Calculated properties

According to r2SCAN+rVV10, the (10-17) surface of MgZrSb2 in R-3m has a work function of 4.3 eV. According to r2SCAN meta-GGA, scandium monocarbide(210) surface in Pnma has a work function of 3.5 eV. At the r2SCAN meta-GGA level, Ir2 O1 Ta1 Ti3(100) surface in Fd-3m shows a work function of 3.6 eV. At the r2SCAN+rVV10 level, Ge1 Ru4 Sn1 Ti2(110) surface in I4_1/amd shows a work function of 4.5 eV. At the r2SCAN meta-GGA level, Fe2 N3 P1(310) surface in Cmc2_1 shows a work function of 5.0 eV. At the r2SCAN meta-GGA level, Bi2 C3 Hf2 Zr2(0001) surface in P-3m1 shows a work function of 4.2 eV. According to r2SCAN meta-GGA, the (0001) surface of TiPtB in P-3m1 has a work function of 4.3 eV. At the r2SCAN meta-GGA level, the (102) surface of SmCoGa5 in P4/mmm (no spin) shows a work function of 4.1 eV. According to r2SCAN meta-GGA, B1 Ge3 Nb5(010) surface in Pnma has a work function of 4.9 eV. At the r2SCAN+rVV10 level, Al1 Ga1 Pt2(102) surface in P2_1 shows a work function of 4.9 eV. At the r2SCAN meta-GGA level, Al3 Co1 Nb1 Sc1(10-10) surface in P6_3mc shows a work function of 3.8 eV. At the r2SCAN meta-GGA level, O1 Pb3 Zr5(10-12) surface in P6_3/mcm shows a work function of 3.9 eV. According to r2SCAN meta-GGA, Al1 Ge1 Ni1(100) surface in F-43m (spin-restricted) has a work function of 4.3 eV. At the r2SCAN meta-GGA level, Bi8 Ni4 Pb4 Tl1(100) surface in P2_1 (spin-restricted) shows a work function of 3.7 eV. According to r2SCAN meta-GGA, Cs1 Ga1 Se3 Yb1(010) surface in Cmcm has a work function of 1.1 eV. According to r2SCAN meta-GGA, Ge1 Si1 Zr6(150) surface in P-4 has a work function of 3.5 eV. At the GGA-PBEsol level, chromium germanium carbide MAX phase(0001) surface shows a work function of 5.0 eV. At the r2SCAN meta-GGA level, niobium monoarsenide(11-21) surface in P-6m2 shows a work function of 4.0 eV. At the r2SCAN meta-GGA level, Ag2 Ba2 O5(100) surface in P4_2/m shows a work function of 3.2 eV. At the GGA-PBEsol level, Pd1 Ra1 Si1(100) surface in P2_13 shows a work function of 2.9 eV. At the r2SCAN+rVV10 level, the (102) surface of Th5Ag2Sb in I4/mcm shows a work function of 3.4 eV. At the r2SCAN meta-GGA level, N3 Nb2(100) surface in Pnma shows a work function of 5.1 eV. According to r2SCAN meta-GGA, Ni1 Pd1 W1(012) surface in Pmmn (spin-restricted) has a work function of 4.7 eV. At the r2SCAN meta-GGA level, Hf3 Pt1(310) surface in Pm-3n shows a work function of 3.6 eV. At the r2SCAN meta-GGA level, the (10-12) surface of Zr2TlC in P63/mmc shows a work function of 3.2 eV. According to r2SCAN meta-GGA, the (103) surface of SrCu2Si2 in I4/mmm has a work function of 3.5 eV. At the r2SCAN meta-GGA level, B1 Co1 Ni2(111) surface in Pnma shows a work function of 4.7 eV. According to r2SCAN+rVV10, In2 N1 Na2 Th2(0001) surface in P-3m1 has a work function of 3.0 eV. According to r2SCAN meta-GGA, Al2 Li1 Pd1(111) surface in Fm-3m has a work function of 3.4 eV. At the GGA-PBEsol level, the (103) surface of MgCu2Si2 in I4/mmm shows a work function of 4.6 eV. According to r2SCAN+D4, Ag1 Hf2 Te2(001) surface in I4/mmm has a work function of 4.2 eV. According to r2SCAN meta-GGA, Ga1 Pd6 Sb1(111) surface in P4/mmm has a work function of 4.6 eV.